Computed values

Calculations on S on the O site (SO) in monoclinic HfO2 (3-fold Hf-coordinated O site, mean distance 2.08 Å, total magnetic moment 1 μB for q = +1 and 0 μB for q = 0) with DD-r²SCAN (remark: it has rearranged away from the named sites; one charge is never the lowest (negative U); the host also self-traps holes; such barriers missed their lab check, and real ones can be far lower) yield an Eb,p (classical, CC diagram, q = 0 before capture) of 0.36 eV and a hole capture barrier from Marcus theory (initial charge state 0) of 0.09 eV.
With DD-r²SCAN, we obtain for As on the N site (AsN) in beta-Si3N4 (nitrogen site having 3 silicon neighbours, mean distance 1.74 Å, excess of spin-up over spin-down worth 1 μB at charge +1 and 0 μB at charge 0, charge +1 relaxed to a metastable form) (remark: one charge is never the lowest (negative U); from an extrapolated curve; such barriers missed their lab check, and real ones can be far lower) an Eb,p (classical, CC diagram, q = 0 before capture) of 0.06 eV.
Calculations on Ru on the Ga site (RuGa) in GaN (total magnetic moment 0 μB for q = +1 and 1 μB for q = 0) with HISS (remark: from an extrapolated curve; such barriers missed their lab check, and real ones can be far lower) yield a classical electron-capture energy barrier from the crossing of the configuration-coordinate curves, initial charge +1 of 0.18 eV.
With HISS, we obtain for Au at a substitutional site adjacent to In at a substitutional site (AuSi–InSi) in Si (total magnetic moment 1 μB for q = -1 and 0 μB for q = -2) (remark: from an extrapolated curve; such barriers missed their lab check, and real ones can be far lower) an Eb,p (classical, CC diagram, q = -2 before capture) of 2.37 eV.
Calculations on Pt on the Si site (PtSi) in 4H-SiC (at the h site of Si, total magnetic moment 2 μ_B for q = 0 and 3 μ_B for q = -1) with HSE06 (remark: the spin is unsure; such barriers missed their lab check, and real ones can be far lower) yield a classical electron-capture energy barrier from the crossing of the configuration-coordinate curves, initial charge 0 of 0.93 eV, a Marcus-theory energy barrier to electron capture, initial charge 0 of 1.09 eV and a hole capture barrier from Marcus theory (initial charge state -1) of 1.63 eV.